Relaxed structures from a DFT study of CH3C(CH2)N adsorbed on Si-terminated CoSi2(111) precovered with 2.7 Co per nm²

They can include metastable forms and reference structures, such as a clean host or a free molecule. Learned potentials proposed many of the starting structures, and made any amorphous part.

A slab (C3Co39H5NSi72, net moment 1.2 μB), relaxed in rev-vdW-DF2 with the first 54 atoms held:
120
Lattice="11.3475 0 0 -5.6737 9.8272 0 0 0 27.5" pbc="T T F"
Si 0 2.184 6
Si 3.783 2.184 6
Si 7.565 2.184 6
Si -1.891 5.46 6
Si 1.891 5.46 6
Si 5.674 5.46 6
Si -3.782 8.735 6
Si 0 8.735 6
Si 3.783 8.735 6
Co 1.891 1.092 6.772
Co 5.674 1.092 6.772
Co 9.456 1.092 6.772
Co 0 4.368 6.772
Co 3.783 4.368 6.772
Co 7.565 4.368 6.772
Co -1.891 7.643 6.772
Co 1.891 7.643 6.772
Co 5.674 7.643 6.772
Si 0 0 7.544
Si 3.783 0 7.544
Si 7.565 0 7.544
Si -1.891 3.276 7.544
Si 1.891 3.276 7.544
Si 5.674 3.276 7.544
Si -3.783 6.552 7.544
Si 0 6.552 7.544
Si 3.783 6.552 7.544
Si 1.891 1.092 9.088
Si 5.674 1.092 9.088
Si 9.456 1.092 9.088
Si 0 4.368 9.088
Si 3.783 4.368 9.088
Si 7.565 4.368 9.088
Si -1.891 7.643 9.088
Si 1.891 7.643 9.088
Si 5.674 7.643 9.088
Co 0 0 9.861
Co 3.783 0 9.861
Co 7.565 0 9.861
Co -1.891 3.276 9.861
Co 1.891 3.276 9.861
Co 5.674 3.276 9.861
Co -3.783 6.552 9.861
Co 0 6.552 9.861
Co 3.783 6.552 9.861
Si 0 2.184 10.633
Si 3.783 2.184 10.633
Si 7.565 2.184 10.633
Si -1.891 5.46 10.633
Si 1.891 5.46 10.633
Si 5.674 5.46 10.633
Si -3.782 8.735 10.633
Si 0 8.735 10.633
Si 3.783 8.735 10.633
Si -1.867 3.25 12.194
Si 1.905 3.251 12.185
Si 5.701 3.262 12.186
Si -3.757 6.533 12.182
Si 0.021 6.535 12.183
Si 3.799 6.548 12.191
Si -5.649 9.811 12.183
Si -1.867 9.813 12.169
Si 1.921 9.819 12.191
Co 3.804 2.163 12.937
Co 1.9 5.44 12.931
Co 5.691 5.455 12.929
Co -3.751 8.724 12.937
Co 0.015 8.729 12.934
Co 3.806 8.741 12.95
Co 0.022 2.155 12.976
Co 7.579 2.168 12.968
Co -1.868 5.444 12.951
Si 0.008 4.342 13.724
Si 3.794 4.371 13.712
Si 7.584 4.358 13.699
Si -1.865 7.607 13.73
Si 1.922 7.625 13.717
Si 5.681 7.636 13.73
Si 1.897 1.081 13.75
Si 5.708 1.089 13.75
Si 9.465 1.094 13.777
Si -3.715 8.706 15.148
Si 3.795 2.151 15.151
Si 1.904 5.437 15.242
Si 5.672 5.471 15.237
Si 0.01 8.723 15.155
Si 0.05 2.128 15.294
Si 7.58 2.162 15.304
Si -1.867 5.467 15.28
Si 3.813 8.727 15.263
Co 0.011 4.323 16.024
Co 3.795 4.366 16.019
Co 7.558 4.373 15.984
Co 1.926 7.611 16.021
Co 1.946 1.037 16.093
Co 5.67 1.071 16.091
Co 9.449 1.083 16.127
Co -1.847 7.625 16.064
Co 5.683 7.646 16.056
Si 3.802 6.532 16.638
Si 1.895 9.792 16.733
Si 1.862 3.295 16.796
Si 5.729 3.332 16.79
Si -1.934 3.35 16.803
Si 0.053 6.45 16.798
Si 7.56 6.453 16.796
Si -5.6 9.772 16.903
Si 3.825 0.004 17.206
Co 3.81 2.267 17.35
Co -3.736 8.626 17.344
Co 0.057 8.649 17.363
N 10.306 0.911 17.862
C 9.35 2.905 18.706
C 10.305 1.775 18.829
H 8.313 2.552 18.852
H -1.8 3.74 19.393
H 0.592 0.833 19.872
H 0.561 2.623 19.937
C -0.061 1.711 19.955
H -0.584 1.702 20.924

A slab (C3Co39H5NSi72), relaxed in rev-vdW-DF2 with the first 54 atoms held:
120
Lattice="11.3475 0 0 -5.6737 9.8272 0 0 0 27.5" pbc="T T F"
Si 0 2.184 6
Si 3.783 2.184 6
Si 7.565 2.184 6
Si -1.891 5.46 6
Si 1.891 5.46 6
Si 5.674 5.46 6
Si -3.782 8.735 6
Si 0 8.735 6
Si 3.783 8.735 6
Co 1.891 1.092 6.772
Co 5.674 1.092 6.772
Co 9.456 1.092 6.772
Co 0 4.368 6.772
Co 3.783 4.368 6.772
Co 7.565 4.368 6.772
Co -1.891 7.643 6.772
Co 1.891 7.643 6.772
Co 5.674 7.643 6.772
Si 0 0 7.544
Si 3.783 0 7.544
Si 7.565 0 7.544
Si -1.891 3.276 7.544
Si 1.891 3.276 7.544
Si 5.674 3.276 7.544
Si -3.783 6.552 7.544
Si 0 6.552 7.544
Si 3.783 6.552 7.544
Si 1.891 1.092 9.088
Si 5.674 1.092 9.088
Si 9.456 1.092 9.088
Si 0 4.368 9.088
Si 3.783 4.368 9.088
Si 7.565 4.368 9.088
Si -1.891 7.643 9.088
Si 1.891 7.643 9.088
Si 5.674 7.643 9.088
Co 0 0 9.861
Co 3.783 0 9.861
Co 7.565 0 9.861
Co -1.891 3.276 9.861
Co 1.891 3.276 9.861
Co 5.674 3.276 9.861
Co -3.783 6.552 9.861
Co 0 6.552 9.861
Co 3.783 6.552 9.861
Si 0 2.184 10.633
Si 3.783 2.184 10.633
Si 7.565 2.184 10.633
Si -1.891 5.46 10.633
Si 1.891 5.46 10.633
Si 5.674 5.46 10.633
Si -3.782 8.735 10.633
Si 0 8.735 10.633
Si 3.783 8.735 10.633
Si 3.803 0.006 12.17
Si -1.867 3.264 12.197
Si 1.912 3.264 12.186
Si 5.698 3.254 12.182
Si -3.767 6.529 12.184
Si 0.029 6.54 12.188
Si 3.805 6.532 12.19
Si -5.647 9.816 12.18
Si 1.911 9.808 12.178
Co 7.583 2.155 12.949
Co -1.867 5.459 12.949
Co -3.755 8.726 12.929
Co 0.007 8.737 12.938
Co 3.805 8.733 12.929
Co 0.026 2.165 12.953
Co 3.798 2.184 12.964
Co 1.911 5.442 12.957
Co 5.69 5.43 12.952
Si 1.907 1.09 13.744
Si 5.694 1.104 13.749
Si 9.48 1.08 13.727
Si 7.591 4.346 13.712
Si 0.012 4.351 13.731
Si -1.877 7.623 13.738
Si 1.918 7.634 13.715
Si 5.678 7.622 13.712
Si 3.793 4.37 13.783
Si -3.764 8.718 15.145
Si -0.006 8.74 15.149
Si 7.599 2.124 15.247
Si 3.828 2.186 15.199
Si 3.802 8.727 15.23
Si 0.046 2.138 15.258
Si 1.921 5.448 15.276
Si 5.699 5.431 15.256
Si -1.859 5.498 15.264
Co 0.007 4.361 16.042
Co 7.624 4.352 16.013
Co 1.909 7.644 16.019
Co 5.681 7.609 16.016
Co 1.96 1.053 16.076
Co 5.656 1.114 16.104
Co 9.493 1.062 16.055
Co -1.876 7.654 16.08
Co 3.808 4.399 16.188
Si 3.786 6.619 16.636
Si -1.868 3.251 16.675
Si 7.623 0.026 16.822
Si 1.755 3.25 16.772
Si 5.889 3.259 16.814
Si 0.032 6.493 16.806
Si 7.554 6.471 16.794
Si 5.658 9.807 16.796
Si 3.797 0.04 17.287
Co -3.795 8.668 17.339
Co 0.052 8.706 17.33
Co 3.636 2.292 17.507
N 4.672 3.912 17.907
C 3.976 3.502 19.041
H 2.548 5.128 18.984
H 5.269 1.78 19.431
C 4.257 2.184 19.495
C 3.003 4.431 19.702
H 2.21 3.864 20.209
H 3.629 1.774 20.289
H 3.536 5.025 20.464

A slab (C3Co39H5NSi72, net moment 1.6 μB), relaxed in rev-vdW-DF2 with the first 54 atoms held:
120
Lattice="11.3475 0 0 -5.6737 9.8272 0 0 0 27.5" pbc="T T F"
Si 0 2.184 6
Si 3.783 2.184 6
Si 7.565 2.184 6
Si -1.891 5.46 6
Si 1.891 5.46 6
Si 5.674 5.46 6
Si -3.782 8.735 6
Si 0 8.735 6
Si 3.783 8.735 6
Co 1.891 1.092 6.772
Co 5.674 1.092 6.772
Co 9.456 1.092 6.772
Co 0 4.368 6.772
Co 3.783 4.368 6.772
Co 7.565 4.368 6.772
Co -1.891 7.643 6.772
Co 1.891 7.643 6.772
Co 5.674 7.643 6.772
Si 0 0 7.544
Si 3.783 0 7.544
Si 7.565 0 7.544
Si -1.891 3.276 7.544
Si 1.891 3.276 7.544
Si 5.674 3.276 7.544
Si -3.783 6.552 7.544
Si 0 6.552 7.544
Si 3.783 6.552 7.544
Si 1.891 1.092 9.088
Si 5.674 1.092 9.088
Si 9.456 1.092 9.088
Si 0 4.368 9.088
Si 3.783 4.368 9.088
Si 7.565 4.368 9.088
Si -1.891 7.643 9.088
Si 1.891 7.643 9.088
Si 5.674 7.643 9.088
Co 0 0 9.861
Co 3.783 0 9.861
Co 7.565 0 9.861
Co -1.891 3.276 9.861
Co 1.891 3.276 9.861
Co 5.674 3.276 9.861
Co -3.783 6.552 9.861
Co 0 6.552 9.861
Co 3.783 6.552 9.861
Si 0 2.184 10.633
Si 3.783 2.184 10.633
Si 7.565 2.184 10.633
Si -1.891 5.46 10.633
Si 1.891 5.46 10.633
Si 5.674 5.46 10.633
Si -3.782 8.735 10.633
Si 0 8.735 10.633
Si 3.783 8.735 10.633
Si -1.87 3.266 12.197
Si 1.92 3.265 12.18
Si 5.705 3.261 12.184
Si -3.762 6.522 12.19
Si 0.014 6.542 12.188
Si 3.812 6.534 12.192
Si -5.647 9.811 12.181
Si -1.861 9.813 12.169
Si 1.916 9.825 12.186
Co 0.03 2.17 12.941
Co 3.81 2.164 12.934
Co 1.905 5.446 12.928
Co -3.75 8.718 12.929
Co 0.018 8.737 12.947
Co 3.805 8.73 12.931
Co 7.583 2.176 12.973
Co 5.7 5.433 12.954
Co -1.876 5.451 12.971
Si 1.904 1.08 13.719
Si 9.477 1.091 13.717
Si 0.012 4.353 13.72
Si 3.796 4.369 13.73
Si -1.868 7.617 13.75
Si 1.919 7.628 13.718
Si 5.68 7.619 13.719
Si 5.711 1.105 13.766
Si 7.585 4.357 13.782
Si 3.801 2.156 15.146
Si -3.752 8.718 15.149
Si 0.09 2.129 15.236
Si 1.918 5.449 15.236
Si 3.803 8.727 15.241
Si 0.001 8.772 15.169
Si 7.561 2.174 15.3
Si 5.705 5.412 15.288
Si -1.859 5.465 15.29
Co 1.925 1.043 16.048
Co 9.497 1.094 16.017
Co 0.024 4.349 16.028
Co 3.789 4.354 16.049
Co 1.927 7.627 16.019
Co 5.676 7.624 16.022
Co 5.683 1.126 16.123
Co 7.588 4.369 16.136
Co -1.864 7.652 16.088
Si 3.794 6.537 16.631
Si -3.789 6.563 16.73
Si 7.647 0.017 16.793
Si -1.731 3.205 16.77
Si 1.837 3.31 16.798
Si 0.049 6.475 16.803
Si 5.621 9.82 16.796
Si 5.646 3.362 17.027
Si -1.834 9.784 17.187
Co 3.701 2.195 17.33
Co -3.826 8.731 17.367
Co 0.114 8.668 17.358
N 8.342 3.752 17.834
C 7.659 3.429 18.886
C 6.223 3.777 18.873
H 6.077 4.873 18.919
H 5.638 3.3 19.671
H 9.318 2.427 19.83
C 8.251 2.621 19.997
H 7.718 1.656 20.057
H 8.11 3.125 20.965

A slab (C3Co39H5NSi72, net moment 1.8 μB), relaxed in rev-vdW-DF2 with the first 54 atoms held:
120
Lattice="11.3475 0 0 -5.6737 9.8272 0 0 0 27.5" pbc="T T F"
Si 0 2.184 6
Si 3.783 2.184 6
Si 7.565 2.184 6
Si -1.891 5.46 6
Si 1.891 5.46 6
Si 5.674 5.46 6
Si -3.782 8.735 6
Si 0 8.735 6
Si 3.783 8.735 6
Co 1.891 1.092 6.772
Co 5.674 1.092 6.772
Co 9.456 1.092 6.772
Co 0 4.368 6.772
Co 3.783 4.368 6.772
Co 7.565 4.368 6.772
Co -1.891 7.643 6.772
Co 1.891 7.643 6.772
Co 5.674 7.643 6.772
Si 0 0 7.544
Si 3.783 0 7.544
Si 7.565 0 7.544
Si -1.891 3.276 7.544
Si 1.891 3.276 7.544
Si 5.674 3.276 7.544
Si -3.783 6.552 7.544
Si 0 6.552 7.544
Si 3.783 6.552 7.544
Si 1.891 1.092 9.088
Si 5.674 1.092 9.088
Si 9.456 1.092 9.088
Si 0 4.368 9.088
Si 3.783 4.368 9.088
Si 7.565 4.368 9.088
Si -1.891 7.643 9.088
Si 1.891 7.643 9.088
Si 5.674 7.643 9.088
Co 0 0 9.861
Co 3.783 0 9.861
Co 7.565 0 9.861
Co -1.891 3.276 9.861
Co 1.891 3.276 9.861
Co 5.674 3.276 9.861
Co -3.783 6.552 9.861
Co 0 6.552 9.861
Co 3.783 6.552 9.861
Si 0 2.184 10.633
Si 3.783 2.184 10.633
Si 7.565 2.184 10.633
Si -1.891 5.46 10.633
Si 1.891 5.46 10.633
Si 5.674 5.46 10.633
Si -3.782 8.735 10.633
Si 0 8.735 10.633
Si 3.783 8.735 10.633
Si 5.697 3.249 12.182
Si -1.866 3.261 12.203
Si 1.908 3.265 12.187
Si -3.748 6.544 12.182
Si 0.029 6.542 12.186
Si 3.809 6.536 12.186
Si -5.656 9.818 12.187
Si -1.866 9.813 12.166
Si 1.914 9.807 12.186
Co 3.797 2.156 12.932
Co 5.713 5.437 12.922
Co -3.752 8.736 12.932
Co 0.01 8.729 12.942
Co 0.022 2.171 12.971
Co 7.58 2.162 12.955
Co 1.906 5.448 12.953
Co -1.864 5.458 12.955
Co 3.8 8.728 12.953
Si 5.699 1.076 13.743
Si 7.598 4.349 13.721
Si 3.807 4.369 13.703
Si -1.865 7.63 13.743
Si 1.913 7.63 13.743
Si 5.685 7.621 13.703
Si 1.893 1.091 13.752
Si 9.47 1.083 13.755
Si 0.015 4.36 13.754
Si 3.789 2.164 15.148
Si -3.762 8.739 15.148
Si 5.741 5.421 15.215
Si 0.061 8.7 15.182
Si 7.55 2.149 15.272
Si 0.053 2.153 15.295
Si -1.869 5.49 15.272
Si 1.946 5.451 15.263
Si 3.817 8.692 15.263
Co 7.617 4.338 16.04
Co 3.831 4.361 16
Co 5.704 7.604 16
Co 5.651 1.039 16.084
Co 1.935 1.067 16.103
Co 9.476 1.068 16.075
Co 0.03 4.362 16.075
Co 1.91 7.633 16.102
Co -1.857 7.69 16.084
Si -1.857 3.256 16.691
Si 3.919 6.473 16.717
Si 7.588 0.063 16.764
Si 1.896 3.324 16.804
Si 5.744 3.306 16.784
Si -0.043 6.5 16.763
Si 7.574 6.476 16.784
Si 5.634 9.799 16.804
Si -1.866 9.812 17.229
Co 3.817 2.24 17.357
Co -3.814 8.678 17.357
Co 0.096 8.68 17.506
N 2.745 7.15 17.814
C 2.315 7.398 19.001
C 1.029 8.141 19.17
H 0.326 7.526 19.764
H 1.211 9.057 19.765
H 4.009 6.42 19.923
C 3.09 6.949 20.206
H 2.465 6.286 20.826
H 3.347 7.819 20.831

A slab (C3Co39H5NSi72, net moment 1.6 μB), relaxed in rev-vdW-DF2 with the first 54 atoms held:
120
Lattice="11.3475 0 0 -5.6737 9.8272 0 0 0 27.5" pbc="T T F"
Si 0 2.184 6
Si 3.783 2.184 6
Si 7.565 2.184 6
Si -1.891 5.46 6
Si 1.891 5.46 6
Si 5.674 5.46 6
Si -3.782 8.735 6
Si 0 8.735 6
Si 3.783 8.735 6
Co 1.891 1.092 6.772
Co 5.674 1.092 6.772
Co 9.456 1.092 6.772
Co 0 4.368 6.772
Co 3.783 4.368 6.772
Co 7.565 4.368 6.772
Co -1.891 7.643 6.772
Co 1.891 7.643 6.772
Co 5.674 7.643 6.772
Si 0 0 7.544
Si 3.783 0 7.544
Si 7.565 0 7.544
Si -1.891 3.276 7.544
Si 1.891 3.276 7.544
Si 5.674 3.276 7.544
Si -3.783 6.552 7.544
Si 0 6.552 7.544
Si 3.783 6.552 7.544
Si 1.891 1.092 9.088
Si 5.674 1.092 9.088
Si 9.456 1.092 9.088
Si 0 4.368 9.088
Si 3.783 4.368 9.088
Si 7.565 4.368 9.088
Si -1.891 7.643 9.088
Si 1.891 7.643 9.088
Si 5.674 7.643 9.088
Co 0 0 9.861
Co 3.783 0 9.861
Co 7.565 0 9.861
Co -1.891 3.276 9.861
Co 1.891 3.276 9.861
Co 5.674 3.276 9.861
Co -3.783 6.552 9.861
Co 0 6.552 9.861
Co 3.783 6.552 9.861
Si 0 2.184 10.633
Si 3.783 2.184 10.633
Si 7.565 2.184 10.633
Si -1.891 5.46 10.633
Si 1.891 5.46 10.633
Si 5.674 5.46 10.633
Si -3.782 8.735 10.633
Si 0 8.735 10.633
Si 3.783 8.735 10.633
Si -1.868 3.266 12.204
Si 1.918 3.256 12.185
Si 5.695 3.264 12.188
Si -3.759 6.542 12.188
Si 0.028 6.535 12.187
Si 3.807 6.536 12.189
Si -5.646 9.81 12.181
Si -1.857 9.819 12.167
Si 1.916 9.815 12.184
Co 3.805 2.159 12.946
Co 1.908 5.434 12.949
Co -3.742 8.741 12.93
Co 0.02 8.725 12.932
Co 3.804 8.733 12.938
Co 0.024 2.161 12.95
Co 7.581 2.171 12.953
Co 5.701 5.444 12.951
Co -1.873 5.461 12.959
Si 5.703 1.087 13.742
Si 9.468 1.083 13.727
Si 0.009 4.351 13.723
Si 3.807 4.365 13.737
Si 7.582 4.356 13.737
Si -1.868 7.629 13.741
Si 1.927 7.62 13.714
Si 5.686 7.634 13.701
Si 1.898 1.101 13.751
Si -3.732 8.769 15.148
Si 3.79 2.155 15.168
Si 0.024 8.736 15.155
Si 0.01 2.143 15.251
Si 7.559 2.156 15.267
Si -1.872 5.506 15.278
Si 1.926 5.451 15.261
Si 5.66 5.461 15.284
Si 3.808 8.721 15.259
Co 9.463 1.084 16.045
Co -0.005 4.359 16.027
Co 7.592 4.381 16.049
Co 1.931 7.618 16.013
Co 5.714 7.662 15.985
Co 1.927 1.122 16.113
Co 5.664 1.071 16.089
Co 3.797 4.353 16.075
Co -1.866 7.681 16.083
Si -1.887 3.27 16.671
Si 11.304 0.01 16.799
Si 1.735 3.264 16.842
Si 5.821 3.263 16.779
Si 0.045 6.496 16.779
Si 7.568 6.516 16.786
Si 3.846 6.605 16.755
Si 1.96 9.815 16.79
Si 3.813 0.026 17.21
Co -3.815 8.714 17.349
Co 3.877 2.295 17.385
Co 0.076 8.684 17.366
N 2.989 4.062 17.853
H 5.044 5.683 18.656
C 4.005 6.062 18.666
C 3.034 4.977 18.815
H 3.908 6.874 19.397
H 1.348 5.907 19.702
H 1.352 4.126 19.859
C 1.987 5.02 19.876
H 2.437 5.145 20.873
